Calculated properties

1. Hf on Zn's site with added H near the interface of amorphous Al2O3 on amorphous InGaZn4O7, 2.3 Å into the amorphous InGaZn4O7 from interface 1: HSE06 (remark: one site in one model; one charge is only metastable; the glass itself may hold the carrier; this method missed its lab check) trap energy ET − EV for the +3/+2 transition, with respect to the a-InGaZn4O7 valence band 2.64 eV
2. V_O with added N near the a-HfO2/a-InGaZn4O7 interface, in the amorphous InGaZn4O7, 0.6 Å away from interface 1: TASK (remark: one site in one model; the glass itself may hold the carrier; the same calculation in HSE06 missed its lab check) trap energy ET − EV for the +1/-1 transition, with respect to the a-InGaZn4O7 valence band 0.73 eV